Simulation summary

| crystal | symmetry | method | shear modulus [GPa] | Young's modulus [GPa] |
|---|---|---|---|---|
| K2NaAlAs2 | Ibam | r2SCAN+rVV10 | 17 | 42 |
| Hf2TiN2 | R-3m | r2SCAN | 138 | 341 |
| Sc5NbN4 | C2/m | r2SCAN | 111 | 269 |
| LiMgGe | Pmmn | r2SCAN | 42 | 99 |
| Bi3AsTe6 | R3m | r2SCAN+D4 | 18 | 44 |
| FeCo3B4 | Pm | r2SCAN | 157 | 400 |
| Al4SnSb2Se | I-42m | r2SCAN+rVV10 | 30 | 77 |
| gamma-FeO(OH) | Cmc21 | r2SCAN+U | 51 | 130 |